Computed values

According to HSE06, Sr2ScTaO6 (space group P21/c) has a computed Eg^dir of 5.15 eV, a computed Eg (with SOC) of 5.06 eV and a computed direct gap Eg,dir with spin-orbit coupling included of 5.10 eV. According to HSE06, PbF2 (space group Fm-3m) has a computed Eg^dir of 5.86 eV, a computed Eg (with SOC) of 5.34 eV and a computed direct gap Eg,dir with spin-orbit coupling included of 5.47 eV. As measured, it has a band gap of 5.0 eV (cubic). At the HSE06 level, trigonal OsAc₃Li₂O₉ (space group P3̄m1) shows a computed Eg^dir of 0.40 eV. According to HSE06, Li2ScO2F (space group Pmmn) has a computed Eg^dir of 6.19 eV and a computed Eg (with SOC) of 6.18 eV.